Calculated properties

DFT (PBE) run on MgCu2-type Al2Sr (No. 227) finished: lowest q = 0 optical phonon frequency ν_opt (minus sign if imaginary) = 129.4 cm-1
CHGNet 0.3.0 (machine-learned potential) run on hexagonal niobium diboride, biaxially strained by +1% in the (11-20) plane finished: lowest q = 0 optical phonon frequency ν_opt (minus sign if imaginary) = 68.11 cm-1
DFT (PBEsol) run on ScAlAs2 (P-4m2) finished: lowest q = 0 optical phonon frequency ν_opt (minus sign if imaginary) = 61.52 cm-1
DFT (PBEsol) run on TaGeC2 (R3m) finished: lowest q = 0 optical phonon frequency ν_opt (minus sign if imaginary) = 92.86 cm-1